DFT results

strontium and molybdenum co-doped tetragonal-phase HfO<sub>2</sub> (P42/nmc), at 3.12% and 3.12% of cation sites, respectively, fully relaxed, single Hf<sub>30</sub>SrMoO<sub>64</sub> SQS / HSE06 on r2SCAN+rVV10 geometries (remark: the same calculation in r2SCAN+rVV10 missed its lab check; the tetragonal cell is distorted, and is tetragonal only on average) / ΔE relative to the polar Pca2_1 phase: 30.1 meV per formula unit
RhAl [Pm-3m], Ta on Al's site, rich limits set by the pure elements or spontaneous vacancies, ignoring other compounds / r²SCAN (remark: not checked against measurements; may not be converged with the cell's size) / solution energy of Ta under Rh-rich conditions, relative to bulk Ta: -0.17 eV / solution energy of Ta under Al-rich conditions, relative to bulk Ta: 1.61 eV
amorphous Ga-Zn oxide (Ga:Zn = 1:1), O atom (bonded to 1 Ga and 3 Zn at 1.86 to 2.16 Å), defect-free, quenched sample 7 / LAK on r2SCAN geometries (remark: such values missed their lab check; a learned potential made the glass) / ¹⁷O quadrupolar coupling constant C_Q: -3.01 MHz
quartz (SiO<sub>2</sub>) [P3<sub>2</sub>21], substitutional Ag impurity at the Si site, μ<sub>tot</sub>(q = 0) = 1 μB, μ<sub>tot</sub>(q = -1) = 0 μB / HISS (remark: a lower electronic state was found; such values missed their lab check) / Franck–Condon shift d<sub>FC</sub> in charge state 0, from the geometry of charge state -1: 1.40 eV / Franck–Condon shift d<sub>FC</sub> in charge state -1, from the geometry of charge state 0: 2.06 eV
transition state for gas-phase oxidative addition of HBr to W(CO)<sub>5</sub> to give WHBr(CO)<sub>5</sub>, step 1 of 2 along the singlet reaction coordinate / ωB97X-D3(BJ) / abs(ν<sub>imag</sub>): 336 cm^-1 / Hirshfeld group charge Q of the atoms originating from the first reactant: 0.02 e
amorphous In-Ga-Zn-O (In:Ga:Zn = 2:3:1), O atom (bonded to 2 In and 1 Ga; 2.96 Å from the defect) at an O vacancy with one H 2.5 Å away (charge -1; as H on metal; the missing O was bonded to 2 In, 1 Ga and 1 Zn; the metals nearest to the vacant site are In at 1.6 Å, Ga at 1.7 Å, Zn at 2.3 Å, In at 2.6 Å and In at 3.5 Å) / r²SCAN (remark: not checked against measurements; a learned potential made the glass; metals trap two of the electrons, and in HSE06 such forms are almost never as stable as charge +1; without the cell's charged background, about 0.2 eV higher per unit of positive charge; with the core hole its sign may differ) / initial-state contribution to the O 1s binding energy shift from the average over O atoms in the defect-free film: -0.16 eV / initial-state oxygen 1s core-electron binding energy minus that of the same atom without the defect: -0.10 eV
wurtzite GaN, complex formed by a substitutional Al impurity at the Ga site and a substitutional Zn impurity at the Ga site, charge -1, atom: Al with 4 N at 1.85 to 1.91 Å, part of the defect / HSE06 ΔSCF on r2SCAN geometries (remark: such values missed their lab check, which had only other elements) / Al 2p core-level binding energy shift relative to substitutional Al on the Ga site in charge state 0: -0.54 eV
interstitial H near the interface of SiO2 on relaxed Si0.75Ge0.25(001), host a-SiO<sub>2</sub>, depth from interface 2: 5.8 Å, bonded neighbors: 1 O at q = +1, 1 Si at q = -1 / HSE (remark: one site in one model; one charge is only metastable; its depth differs with its charge; this method missed its lab check; includes rebonding) / configuration-coordinate difference ΔQ between the 0 and -1 charge states: 8.1 amu^½ Å
an extra Ag atom in hydrogenated amorphous silicon nitride (SiN:H) with 20% H, charge 0, mean over cells' lowest sites / PBEsol on r2SCAN geometries (remark: not checked against measurements; the glass is a bond-switching model; the glass settled further in some cells) / solution energy relative to bulk Ag: 2.17 eV / solution energy relative to a free Ag atom: -0.92 eV
monoclinic ZrO<sub>2</sub>, substitutional Pd impurity at the Zr site, charge +1, spin 1/2, about C1 symmetry, nucleus: O with 3 Zr at 2.03 to 2.18 Å, 2.99 Å from the atom with the most spin / r2SCAN on HSE06 geometries (remark: a lower, rearranged state exists) / ¹⁷O C<sub>Q</sub>: -1.14 MHz / net unpaired spin inside the atomic Voronoi polyhedron: 0.032 electrons
diamond-cubic Ge, complex formed by Bi on a lattice site and S on a lattice site, μ<sub>tot</sub>(q = 0) = 1 μB, μ<sub>tot</sub>(q = -1) = 0 μB / HSE06 + one-dimensional multiphonon theory (remark: it has rearranged away from the named sites; one charge is never the lowest (negative U); the carrier changes its orbital on the way; from an extrapolated curve; such values missed their lab check badly, and real capture can be far faster) / direct multiphonon-emission cross section for conduction-band electron capture at 300 K, q = 0: 3.3e-15 cm² / direct multiphonon-emission cross section for conduction-band electron capture at 150 K, q = 0: 1.8e-15 cm² / direct multiphonon-emission cross section for conduction-band electron capture at 450 K, q = 0: 3.5e-15 cm² / electron trapping coefficient at 300 K via direct multiphonon emission, trap charge state 0 prior to capture: 8.3e-08 cm³/s / E<sub>a</sub> of the electron capture cross section around 300 K, defect initially in charge state 0: 0.01 eV
Al4Sb3As [P-43m], Zr on Al's site, an ordered alloy / r2SCAN+rVV10 with HSE06 band edges (remark: a further charge may be stable; this method missed its lab check) / most positive stable charge state: 1 e / lowest stable charge state: 0.00 e